DFT results

At the HSE06 level, carbon in an interstitial position in orthorhombic YF3 (remark: this charge state isn't settled) shows a d_min(C–F), q = +4 of 1.29 angstrom, a d_min(C–F), q = +2 of 1.38 angstrom, a d_min(C–F), q = -1 of 1.47 angstrom and a d_min(C–Y), q = -4 of 2.20 angstrom.